Calculated properties

A Si dangling bond (backed by three Si, a centre of the Pb family) near the interface of SiO2 on (001)-oriented Si (structure model 2) (located in Si, interface 1 at a distance of 1.1 Å) was studied in DFT (r2SCAN) (remark: one site in one model; shallow levels aren't counted), where its stable charge with the Fermi level at the VBM of Si equals 0.00 e and its stable charge with the Fermi level at the CBM of Si equals -1 e.